Calculated properties

h-BN (P63/mmc), vacancy of B next to interstitial H, at the measured lattice, charge -1, spin 1/2, about C2v symmetry, nucleus: B with 3 N at 1.44 to 1.45 Å, 3.78 Å from the atom with the most spin, mean of 2 alike
functional: HSE
quadrupole coupling eQVzz/h of ¹¹B: 3.69 MHz
field-gradient asymmetry η: 0.08
net spin on the atom (in its Voronoi cell): 0.004 electrons
net s spin on the atom (in its PAW sphere): 0.001 electrons
net p spin on the atom (in its PAW sphere): 0.003 electrons